Simulation summary

When a (001) slab of PbVO<sub>3</sub>Cl in Pnma (10.7 Å thick film) is calculated with r2SCAN+rVV10, the ionisation energy is 7.53 eV.
When Ti2CoNiGe2 in Pmc21 is calculated with DFT-LDA, the calculated bandgap is 0.00 eV.